Calculated properties

At the HSE06 ΔSCF on r²SCAN+rVV10 geometries level, a C atom (in C3H9Si; bonded to 3 H and Si; C-Si 1.87 Å) of the adsorbed product of the step SiMe3(NMe2) → SiMe3* + NMe2* on bare (110) surface of rutile TiO2 (coverage 0.87 per nm²) (remark: its lab check passed, but had no case like this; the product may have lower forms) shows an EB(C 1s) (adsorbate-free surface E_vac = 0, calibrated to one experimental line) of 289.85 eV. At the HSE06 ΔSCF on r²SCAN+rVV10 geometries level, a C atom (bonded to 3 H and Al; one of 2 alike) of intact adsorbed AlHMe2 on Si3N4(0001) (β phase, NH2: 6.0 nm⁻², NH: 6.0 nm⁻²) (coverage 0.67 per nm²) (remark: its lab check passed, but had no case like this) shows an EB(C 1s) (adsorbate-free surface E_vac = 0, calibrated to one experimental line) of 287.16 eV. According to r²SCAN ΔSCF on r²SCAN+rVV10 geometries, a C atom (in CO; bonded to O, and to 2 Si and Ti of the surface) of reacted CoCp(CO)2 (split into C5H5Co (on Si and Ti), CO (on Ti) and CO (on Si and Ti)) on clean C54 TiSi2(001) surface (coverage 0.64 per nm²) (remark: its lab check passed, but had no case like this; the thin slab distorts; the surface is metastable, as it has a lower form; other products may be lower) has a C 1s core-level binding energy relative to EF (calibrated against one experimental peak) of 283.80 eV. At the r²SCAN ΔSCF on r²SCAN+rVV10 geometries level, a C atom (in C5H9O2; bonded to H and 2 C) of reacted acetylacetone (enol) (turned into C5H9O2 (with H from the slab, on Si)) on H/Si0.5Ge0.5(100)-(2×1) with two H per dimer, one on each atom (coverage 0.82 per nm²) (remark: one random arrangement of the alloy; other products may be lower) shows an EB(C 1s) (adsorbate-free surface E_vac = 0, calibrated to one experimental line) of 288.34 eV.